tetragonal MoSi2 in I4/mmm, isolated [001] wire in vacuum, 0.77 nm in diameter,, 27 atoms per unit cell, composition Mo9Si18 / PBEsol on rescaled r2SCAN geometries (remark: not checked against measurements) / per-atom excess energy E_exc vs. bulk (0 K): 1.080 eV/atom / energy relative to bulk, normalised to the nominal surface area (T = 0 K): 2.49 J/m2
Rh in Fm-3m, free-standing 0.19 nm thick (100) film, 1 atomic layer / PBEsol on rescaled r2SCAN geometries (remark: not checked against measurements) / per-atom excess energy E_exc vs. bulk (0 K): 2.674 eV/atom / energy relative to bulk, normalised to the nominal surface area (T = 0 K): 3.00 J/m2
Ag in Fm-3m, free-standing 0.55 nm diameter [110] nanowire, 4 atoms per repeat / RPBE on rescaled r2SCAN geometries (remark: not checked against measurements) / per-atom excess energy E_exc vs. bulk (0 K): 0.523 eV/atom / energy relative to bulk, normalised to the nominal surface area (T = 0 K): 0.63 J/m2
Ir in Fm-3m, free-standing 0.63 nm diameter [110] nanowire, 6 atoms per repeat / RPBE on rescaled r2SCAN geometries (remark: not checked against measurements; the relaxation wasn't fully converged) / per-atom excess energy E_exc vs. bulk (0 K): 1.454 eV/atom / energy relative to bulk, normalised to the nominal surface area (T = 0 K): 2.53 J/m2
orthorhombic TiSi in Pnma, free-standing (100) slab, 0.33 nm thick,, slab of 4 atomic layers cleaved to leave Ti 0.86 Å above the underlying Si plane on each face / PBEsol on rescaled r2SCAN geometries (remark: not checked against measurements) / per-atom excess energy E_exc vs. bulk (0 K): 1.431 eV/atom / energy relative to bulk, normalised to the nominal surface area (T = 0 K): 2.56 J/m2
tetragonal TaAs in I4_1md, isolated [110] wire in vacuum, 0.6 nm in diameter,, 8 atoms per unit cell, composition Ta4As4 / r2SCAN meta-GGA (remark: not checked against measurements; partly reconstructed from the ideal cut) / per-atom excess energy E_exc vs. bulk (0 K): 0.685 eV/atom / energy relative to bulk, normalised to the nominal surface area (T = 0 K): 0.95 J/m2
cubic Pt in Fm-3m, free-standing (100) slab, 1.18 nm thick,, thickness of 6 atomic planes / DFT (PBEsol) (remark: not checked against measurements) / per-atom excess energy E_exc vs. bulk (0 K): 0.358 eV/atom / energy relative to bulk, normalised to the nominal surface area (T = 0 K): 2.24 J/m2
cubic Au in Fm-3m, free-standing (111) slab, 1.91 nm thick,, thickness of 8 atomic planes / PBEsol on rescaled r2SCAN geometries (remark: not checked against measurements) / per-atom excess energy E_exc vs. bulk (0 K): 0.111 eV/atom / energy relative to bulk, normalised to the nominal surface area (T = 0 K): 0.98 J/m2
tetragonal TiAl3 in I4/mmm, isolated [100] wire in vacuum, 0.79 nm in diameter,, D022 structure, 12 atoms per repeat, as Al9Ti3 / r2SCAN meta-GGA (remark: not checked against measurements; magnetic here, unlike the bulk, perhaps spuriously) / per-atom excess energy E_exc vs. bulk (0 K): 1.042 eV/atom / energy relative to bulk, normalised to the nominal surface area (T = 0 K): 2.11 J/m2
cubic TiN in Fm-3m, free-standing (111) slab, 0.37 nm thick,, 3-atomic-layer slab with two Ti-terminated surfaces / PBEsol on rescaled r2SCAN geometries (remark: not checked against measurements) / E − E_bulk per atom (0 K, μ of excess atoms set to that of metallic Ti): 0.612 eV/atom / nominal-area surface energy γ (0 K, excess atoms at the chemical potential of bulk Ti metal): 1.92 J/m2
VSi2 in P6222, free-standing 0.74 nm thick (10-10) film, 11 atomic layers, both faces Si-terminated and cut 0.64 Å above the next Si layer / RPBE on rescaled r2SCAN geometries (remark: not checked against measurements) / energy per atom relative to the bulk crystal at 0 K (excess atoms referenced to diamond-structure Si): 0.384 eV/atom / surface energy per nominal area at 0 K (excess atoms referenced to diamond-cubic Si): 1.78 J/m2
Ta in Im-3m, free-standing 0.75 nm diameter [111] nanowire, 7 atoms per repeat / r2SCAN meta-GGA (remark: not checked against measurements; magnetic here, unlike the bulk, perhaps spuriously) / per-atom excess energy E_exc vs. bulk (0 K): 1.661 eV/atom / energy relative to bulk, normalised to the nominal surface area (T = 0 K): 2.76 J/m2
cubic AlPt in P2_13, free-standing (100) slab, 1.71 nm thick,, 14 atomic layers, both surfaces Al/Pt-terminated and cleaved 0.92 Å above the next Al/Pt layer / RPBE on rescaled r2SCAN geometries (remark: not checked against measurements) / per-atom excess energy E_exc vs. bulk (0 K): 0.134 eV/atom / energy relative to bulk, normalised to the nominal surface area (T = 0 K): 1.23 J/m2
hexagonal Co in P6_3/mmc, free-standing (0001) slab, 1.39 nm thick,, thickness of 7 atomic planes / r2SCAN on rescaled PBEsol geometries (remark: not checked against measurements) / per-atom excess energy E_exc vs. bulk (0 K): 0.210 eV/atom / energy relative to bulk, normalised to the nominal surface area (T = 0 K): 2.21 J/m2
cubic AlMo3 in Pm-3n, isolated [100] wire in vacuum, 0.48 nm in diameter,, 6 atoms per unit cell, composition Al2Mo4 / r2SCAN meta-GGA (remark: not checked against measurements) / E − E_bulk per atom (0 K, μ of excess atoms set to that of metallic Al): 2.146 eV/atom / nominal-area surface energy γ (0 K, excess atoms at the chemical potential of bulk Al metal): 2.74 J/m2
cubic NiSi2 in Fm-3m, free-standing (111) slab, 4.97 nm thick,, slab of 48 atomic layers cleaved to leave Si 0.78 Å above the underlying Ni plane on each face / r2SCAN meta-GGA (remark: not checked against measurements) / per-atom excess energy E_exc vs. bulk (0 K): 0.037 eV/atom / energy relative to bulk, normalised to the nominal surface area (T = 0 K): 1.14 J/m2
orthorhombic TiSi2 in Cmcm, isolated [001] wire in vacuum, 0.55 nm in diameter,, 6 atoms per unit cell, composition Ti2Si4 / r2SCAN meta-GGA (remark: not checked against measurements; magnetic here, unlike the bulk, perhaps spuriously) / per-atom excess energy E_exc vs. bulk (0 K): 1.112 eV/atom / energy relative to bulk, normalised to the nominal surface area (T = 0 K): 1.73 J/m2
Mo in Im-3m, free-standing 0.45 nm thick (110) film, 2 atomic layers / r2SCAN meta-GGA (remark: not checked against measurements) / per-atom excess energy E_exc vs. bulk (0 K): 1.277 eV/atom / energy relative to bulk, normalised to the nominal surface area (T = 0 K): 2.91 J/m2
cubic CoSi in P2_13, free-standing (100) slab, 1.75 nm thick,, 32 atomic layers, both surfaces Co/Si-terminated and cleaved 1.32 Å above the next Co/Si layer / RPBE on rescaled r2SCAN geometries (remark: not checked against measurements) / per-atom excess energy E_exc vs. bulk (0 K): 0.180 eV/atom / energy relative to bulk, normalised to the nominal surface area (T = 0 K): 2.32 J/m2
RuSi in Pm-3m, free-standing 0.62 nm thick (110) film, 3 atomic layers / RPBE on rescaled r2SCAN geometries (remark: not checked against measurements) / per-atom excess energy E_exc vs. bulk (0 K): 0.389 eV/atom / energy relative to bulk, normalised to the nominal surface area (T = 0 K): 1.52 J/m2
RhSi in P213, free-standing 1.04 nm diameter [111] nanowire, 54 atoms per repeat, as Rh27Si27 / RPBE on rescaled r2SCAN geometries (remark: not checked against measurements; partly reconstructed from the ideal cut) / per-atom excess energy E_exc vs. bulk (0 K): 0.522 eV/atom / energy relative to bulk, normalised to the nominal surface area (T = 0 K): 1.66 J/m2
tetragonal TaP in I4_1md, isolated [100] wire in vacuum, 0.78 nm in diameter,, 10 atoms per unit cell, composition Ta5P5 / r2SCAN meta-GGA (remark: not checked against measurements) / per-atom excess energy E_exc vs. bulk (0 K): 1.093 eV/atom / energy relative to bulk, normalised to the nominal surface area (T = 0 K): 2.16 J/m2
cubic ZrN in Fm-3m, free-standing (100) slab, 0.46 nm thick,, thickness of 2 atomic planes / PBEsol on rescaled r2SCAN geometries (remark: not checked against measurements) / per-atom excess energy E_exc vs. bulk (0 K): 0.533 eV/atom / energy relative to bulk, normalised to the nominal surface area (T = 0 K): 1.65 J/m2
hexagonal Os in P6_3/mmc, free-standing (10-10) slab, 1.19 nm thick,, 10 atomic layers thick, outermost Os layer on each side 0.79 Å from the subsurface layer before relaxation / PBEsol on rescaled r2SCAN geometries (remark: not checked against measurements) / per-atom excess energy E_exc vs. bulk (0 K): 0.564 eV/atom / energy relative to bulk, normalised to the nominal surface area (T = 0 K): 3.84 J/m2
cubic CoSi2 in Fm-3m, isolated [100] wire in vacuum, 0.42 nm in diameter,, 6 atoms per unit cell, composition Co2Si4 / PBEsol on rescaled r2SCAN geometries (remark: not checked against measurements) / per-atom excess energy E_exc vs. bulk (0 K): 1.780 eV/atom / energy relative to bulk, normalised to the nominal surface area (T = 0 K): 2.42 J/m2
Al in Fm-3m, free-standing 0.46 nm thick (111) film, 2 atomic layers / RPBE on rescaled r2SCAN geometries (remark: not checked against measurements) / per-atom excess energy E_exc vs. bulk (0 K): 0.327 eV/atom / energy relative to bulk, normalised to the nominal surface area (T = 0 K): 0.73 J/m2
hexagonal WC in P-6m2, free-standing (11-20) slab, 0.73 nm thick,, thickness of 5 atomic planes / PBEsol on rescaled r2SCAN geometries (remark: not checked against measurements) / per-atom excess energy E_exc vs. bulk (0 K): 0.738 eV/atom / energy relative to bulk, normalised to the nominal surface area (T = 0 K): 4.16 J/m2
cubic Cu in Fm-3m, free-standing (111) slab, 3.1 nm thick,, thickness of 15 atomic planes / PBEsol on rescaled r2SCAN geometries (remark: not checked against measurements) / per-atom excess energy E_exc vs. bulk (0 K): 0.074 eV/atom / energy relative to bulk, normalised to the nominal surface area (T = 0 K): 1.62 J/m2
tetragonal Al2Cu in I4/mcm, free-standing (101) slab, 1.87 nm thick,, slab of 30 atomic layers cleaved to leave Al 0.34 Å above the underlying Cu plane on each face / r2SCAN meta-GGA (remark: not checked against measurements) / per-atom excess energy E_exc vs. bulk (0 K): 0.118 eV/atom / energy relative to bulk, normalised to the nominal surface area (T = 0 K): 1.23 J/m2
TiAl in P4/mmm, free-standing 0.85 nm diameter [100] nanowire, indices of the four-atom cell, 14 atoms per repeat, as Al7Ti7 / RPBE on rescaled r2SCAN geometries (remark: not checked against measurements) / per-atom excess energy E_exc vs. bulk (0 K): 0.953 eV/atom / energy relative to bulk, normalised to the nominal surface area (T = 0 K): 1.97 J/m2
TaN in P-6m2, free-standing 0.72 nm thick (0001) film, 5 atomic layers, both faces Ta-terminated / RPBE on rescaled r2SCAN geometries (remark: not checked against measurements) / E − E_bulk per atom (0 K, μ of excess atoms set to that of metallic Ta): 0.561 eV/atom / nominal-area surface energy γ (0 K, excess atoms at the chemical potential of bulk Ta metal): 2.96 J/m2
RuAl in Pm-3m, free-standing 0.43 nm thick (111) film, 5 atomic layers, both faces Al-terminated / RPBE on rescaled r2SCAN geometries (remark: not checked against measurements) / E − E_bulk per atom (0 K, μ of excess atoms set to that of metallic Al): 0.683 eV/atom / nominal-area surface energy γ (0 K, excess atoms at the chemical potential of bulk Al metal): 1.73 J/m2